DFT results

formula  space group  system  method  result  observed
ordered Bi₄Te₀.₅Se₁.₅P  Pm, #6  -  r2SCAN+D3(BJ)  density 8.512 g/cc; avg. NN distance rNN 2.921 Å; unit cell dimension a 7.192 Å; cell parameter along the b axis 4.204 Å; lattice parameter c 13.66 Å; conventional-cell β 97.70 deg  -
Na₂TeF₆  P3̄1m, #162  P3̄1m configuration, 67% heteroatomic pairs  DFT (r2SCAN)  density 3.741 g/cc; avg. NN distance rNN 2.125 Å  -
Co₇Rh  Fm3̄m, #225  biaxially strained by +4.5% in the (001) plane  DFT-PBEsol  density 9.520 g/cc; avg. NN distance rNN 2.478 Å; distance from rhodium to the closest atom in its first coordination shell 2.478 Å; first-shell Rh bond distance (max.) 2.602 Å; out-of-plane strain ε⊥ for the (001) orientation -5.767 %  -
ordered PbS₀.₅Se₀.₅  P3m1, #156  -  DFT (r2SCAN)  density 6.331 g/cc; avg. NN distance rNN 2.902 Å; unit cell dimension a 5.097 Å; lattice parameter c 6.126 Å; average Pb-site bond length (4 nearest neighbors) 2.942 Å  -
AlAg₂SbSe₄  Cmme, #67  -  DFT (r2SCAN)  density 6.384 g/cc; avg. NN distance rNN 2.667 Å; unit cell dimension a 7.910 Å; cell parameter along the b axis 11.34 Å; lattice parameter c 7.890 Å; average Al-site bond length (6 nearest neighbors) 2.688 Å  -
KS  P6₃/mmc, #194  starting from the wurtzite structure  DFT (r2SCAN)  density 1.443 g/cc; avg. NN distance rNN 3.147 Å; unit cell dimension a 5.482 Å; lattice parameter c 6.294 Å; minimum nearest-neighbour distance for K 3.147 Å  KS (P-62m): density = 1.973 g/cm³
PdCuLi₂K₂S₄  Cm, #8  -  DFT (r2SCAN)  density 3.020 g/cc; avg. NN distance rNN 2.509 Å; unit cell dimension a 8.797 Å; cell parameter along the b axis 3.511 Å; lattice parameter c 13.90 Å; conventional-cell β 92.52 deg  -
SbGaN2  P3m1  at 3 GPa  DFT (r2SCAN)  density 5.943 g/cc; avg. NN distance rNN 2.009 Å; average Sb-site bond length (4 nearest neighbors) 2.410 Å  -